Calculated properties

According to LAK + Landauer transport, the Σ33 (225)[1-10] symmetric tilt grain boundary in fcc Al (remark: the same calculation in r2SCAN missed its lab check; a lower structure may exist; may depend on the cell's size; the boundary changed form in its last relaxation) has a specific resistance of 0.406 fΩ m², a mean electron reflection probability of 36.2 % and a Landauer conductance per area of 0.8929 ×10¹⁵ S/m².
According to PBEsol + Landauer transport, the Σ11 (554)/(-1-18)[1-10] asymmetric tilt grain boundary in fcc Cu (remark: the same calculation in r2SCAN missed its lab check; may depend on the cell's size; the boundary changed form in its last relaxation) has a specific resistance of 0.154 fΩ m², a mean electron reflection probability (incident from the (554) grain) of 14.3 %, a mean electron reflection probability (incident from the (-1-18) grain) of 15.1 % and a Landauer conductance per area of 0.9553 ×10¹⁵ S/m².
According to LAK + Landauer transport, the Σ13 (431)[-111] symmetric tilt grain boundary in bcc Mo (remark: the same calculation in r2SCAN missed its lab check) has a specific resistance of 0.855 fΩ m², a mean electron reflection probability of 49.3 % and a Landauer conductance per area of 0.5764 ×10¹⁵ S/m².
At the PBEsol + SOC + Landauer transport level, the Σ5 (430)/(100)[001] asymmetric tilt grain boundary in fcc Ir (remark: the same calculation in r2SCAN missed its lab check; may not be converged) shows a specific resistance of 0.771 fΩ m², a mean electron reflection probability (incident from the (430) grain) of 60.0 %, a mean electron reflection probability (incident from the (100) grain) of 59.6 % and a Landauer conductance per area of 0.7760 ×10¹⁵ S/m².
At the PBEsol + Landauer transport level, the Σ31 (651)[-111] symmetric tilt grain boundary in bcc W (remark: the same calculation in r2SCAN missed its lab check) shows a specific resistance of 1.00 fΩ m², a mean electron reflection probability of 47.4 % and a Landauer conductance per area of 0.4720 ×10¹⁵ S/m².
According to PBEsol + Landauer transport, the fcc Cu(111) / Al3-terminated C15 Al2La(111) junction (lower crystal first, 16:3 ratio of surface cells, max. strain 0.8%, 30° between close-packed directions of adjacent crystals) (remark: the same calculation in r2SCAN missed its lab check on sharp joins of pure metals; an idealized interface; a lower structure may exist) has a specific resistance of 1.71 fΩ m², a mean electron reflection probability (incident from the lower Cu) of 72.2 %, a mean electron reflection probability (incident from the upper Al2La) of 33.5 % and a Landauer conductance per area of 0.3092 ×10¹⁵ S/m².
According to r2SCAN + Landauer transport, the asymmetric 40.5° grain boundary (5 -14 3)/(-5 -13 6) (Σ23) in bcc Ta (remark: this method missed its lab check) has a specific resistance of 0.876 fΩ m², a mean electron reflection probability (incident from the (5 -14 3) grain) of 60.5 %, a mean electron reflection probability (incident from the (-5 -13 6) grain) of 60.2 % and a Landauer conductance per area of 0.6893 ×10¹⁵ S/m².
At the r2SCAN + Landauer transport level, the fcc Cu(111) / CsCl-type NiAl(110) junction (listed from the bottom up, matched at 16:8 surface cells, strained by up to 2.6%, each crystal's close-packed rows turned from the last one's by 10°) (remark: this method missed its lab check on sharp joins of pure metals; an idealized interface) shows a specific resistance of 0.405 fΩ m², a mean electron reflection probability (incident from the lower Cu) of 32.6 %, a mean electron reflection probability (incident from the upper NiAl) of 28.2 % and a Landauer conductance per area of 0.7500 ×10¹⁵ S/m².
According to LAK + Landauer transport, the C54 TiSi2(001) / 7.7 F atoms per nm² / bcc Mo(110) junction (listed from the bottom up, matched at 4:11 surface cells, strained by up to 2%, each crystal's close-packed rows turned from the last one's by 13°, with a the shortest axis and c the longest) (remark: the same calculation in r2SCAN missed its lab check on sharp joins of pure metals; an idealized interface; a lower structure may exist) has a specific resistance of 4.10 fΩ m², a mean electron reflection probability (incident from the lower TiSi2) of 65.9 %, a mean electron reflection probability (incident from the upper Mo) of 83.4 % and a Landauer conductance per area of 0.1822 ×10¹⁵ S/m².
According to r2SCAN + Landauer transport, the Σ9 (110) twist grain boundary in fcc Rh (remark: this method missed its lab check; may not be converged) has a specific resistance of 0.412 fΩ m², a mean electron reflection probability of 48.9 % and a Landauer conductance per area of 1.185 ×10¹⁵ S/m².
At the LAK + Landauer transport level, the symmetric tilt grain boundary (112)[1-10] of C11b-type WSi2 (remark: the same calculation in r2SCAN missed its lab check on pure metals' clean boundaries; sensitive to the cell, as the crystal has few channels) shows a specific resistance of 10.8 fΩ m², a mean electron reflection probability of 60.5 % and a Landauer conductance per area of 0.05607 ×10¹⁵ S/m².
According to PBEsol + Landauer transport, the Σ5 (001) twist grain boundary in C11b MoSi2 (remark: the same calculation in r2SCAN missed its lab check on pure metals' clean boundaries; sensitive to the cell, as the crystal has few channels; may not be converged) has a specific resistance of 38.3 fΩ m², a mean electron reflection probability of 84.1 % and a Landauer conductance per area of 0.02197 ×10¹⁵ S/m².
At the PBEsol + Landauer transport level, MnP-type NiSi(010) / 7 H atoms nm⁻² / MnP-type NiSi(010) (written bottom/top, parallel close-packed rows) (remark: the same calculation in r2SCAN missed its lab check on sharp joins of pure metals; an idealized interface; a lower structure may exist) shows a specific resistance of 0.383 fΩ m², a mean electron reflection probability of 18.0 % and a Landauer conductance per area of 0.4701 ×10¹⁵ S/m².
According to LAK + Landauer transport, the CsCl-type NiAl(110) / CsCl-type IrAl(110) junction (listed from the bottom up, strained by up to 2.3%, close-packed rows parallel) (remark: the same calculation in r2SCAN missed its lab check on sharp joins of pure metals; an idealized interface) has a specific resistance of 4.69 fΩ m², a mean electron reflection probability (incident from the lower NiAl) of 85.4 %, a mean electron reflection probability (incident from the upper IrAl) of 52.2 % and a Landauer conductance per area of 0.1465 ×10¹⁵ S/m².
According to PBEsol + Landauer transport, the (20-25)[1-210] symmetric tilt grain boundary of hcp Ru (remark: the same calculation in r2SCAN missed its lab check) has a specific resistance of 0.455 fΩ m², a mean electron reflection probability of 44.2 % and a Landauer conductance per area of 0.9721 ×10¹⁵ S/m².
At the PBEsol + Landauer transport level, the asymmetric 73° grain boundary (1 0 -1)/(2 -1 -9) in D023 Al3Zr (remark: the same calculation in r2SCAN missed its lab check on pure metals' clean boundaries) shows a specific resistance of 3.08 fΩ m², a mean electron reflection probability (incident from the (1 0 -1) grain) of 58.9 %, a mean electron reflection probability (incident from the (2 -1 -9) grain) of 52.0 % and a Landauer conductance per area of 0.1802 ×10¹⁵ S/m².